crystal, system, theory, remark, adsorption energy (negative if bound) [eV]
"Ti(NMe2)4 adsorbed on bare NiSi(010), in the setting Pnma, whose b is the shortest axis", "coverage 0.44 per nm², intact", r2SCAN+rVV10, "not checked against measurements; the thin slab distorts; the surface is metastable, as it has a lower form", -2.94